Simulation summary

Within RPBE on r2SCAN geometries, iridium impurity atoms dissolved in VN (vanadium nitride) (P-6m2, #187) (chemical-potential range limited by precipitation of the pure elements or by vacancies forming spontaneously, without other compounds as competing phases) (remark: the same calculation in r2SCAN missed its lab check; may not be converged with the cell's size; this route is in doubt) is found to have an activation energy for N-vacancy-mediated diffusion at equilibrium under V-rich conditions, referenced to the most stable site of 5.12 eV and an equilibrium activation energy for diffusion by the N vacancy mechanism, relative to its most stable site (N-rich limit) of 10.96 eV.